Computed values

Crystal, Space group, Theory, Remark, Energy of mixing from Mo and In in the Im-3m structure [meV/atom]
In₇Mo, Im3̄m, PET-OMat-S (machine-learned potential), not the ground state; doubtful: the cell and its end members may not have kept one structure, 299.4